First-principles data

| Crystal | Space group | System | Theory | Remark | Result | experiment |
|---|---|---|---|---|---|---|
| Ag2GeSTe2 | Cm | Zn substituting for Ag, 1 in 12 | DFT (r2SCAN) | - | energy of substitution -0.69 eV | - |
| CaMo₆Te₆ (calcium molybdenum telluride) | P6̄ | neutral Te vacancy (site 2 of 2), supercell size: 26 atoms | HSE12s | - | calculated maximum gap around the Fermi energy 0.280 eV; calculated HOMO-LUMO gap 0.280 eV | - |
| Ta₃Co₈Sn intermetallic | R3m | - | PET-OMat-S (machine-learned potential) | - | cell volume per atom 12.8 Å³/atom | - |
| tellurium(010) surface | P2₁2₁2₁ | 12.7-Å-thick slab | hybrid DFT (HSE06) | - | valence band maximum below the vacuum level 4.84 eV | Te (P3121): ionisation energy = 4.9 eV (photoemission threshold) |
| Ca₂YAgSe₄ (calcium yttrium silver selenide) | P2/m | neutral Ca vacancy (site 2 of 2), 32-atom supercell, elemental reference states | DFT-PBEsol | - | formation energy 4.84 eV | - |
| InAl3P2As2 | R3m | Se substituting for P (site 3 of 4), 25% Se | v2-sregTM | - | calculated maximum gap around the Fermi energy 0.612 eV; calculated HOMO-LUMO gap 0.000 eV | - |
| cadmium orthostannate | C2/m | neutral Cd vacancy, 28-atom supercell, elemental reference states | DFT (r2SCAN) | doubtful: it includes the strain energy of another functional's geometry | formation energy 5.24 eV | - |
| Ti4Ru3Cu | Pmmm | Hf substituting for Ti (next to 4 Cu and 4 Ru), 1 in 16 | hybrid DFT (HSE06) | - | DOS within ~0.4 eV of EF 0.421 states/eV per atom | - |
| ordered SrNiSn₀.₅Si₀.₇₅Ge₀.₇₅ | Cm | - | DFT (r2SCAN) | - | mean Si–neighbor distance (3 nearest neighbors) 2.425 Å; mean Ge–neighbor distance (3 nearest neighbors) 2.482 Å | - |
| Sr₂PdCu₄Sb₃ (strontium palladium copper antimonide) | C222 | Ga on the Sb site (4-fold site), 1 in every 9 substituted | DFT (r2SCAN) | - | lattice parameter a 6.261 Å; unit-cell edge length b 6.273 Å; c-axis lattice parameter 10.57 Å; average nearest-neighbor distance at the 4-coordinate dopant site 2.479 Å; volumetric strain based on volume per atom -1.152 % | - |
| Tl₂ZrS₃ (thallium zirconium sulfide) | P2₁/m | neutral S vacancy (3-fold site), 24-atom supercell, elemental reference states | r²SCAN+rVV10 | - | formation energy 4.02 eV | - |
| Al₆As₅Sb | R3 | Sn on the Sb site, 1 in every 4 substituted | DFT (LDA) | doubtful | total magnetic moment per cell 0.009 Bohr magnetons; largest on-site spin moment 0.002 Bohr magnetons | - |